DFT results

formula & symmetry & theory & mean bond length at the Pd site for 4-fold coordination [angstrom] & mean bond length at the Pt site for 4-fold coordination [angstrom] \\
\hline
PtPdRb$_{4}$Se$_{4}$ & C2/m & r²SCAN & 2.503 & 2.500 \\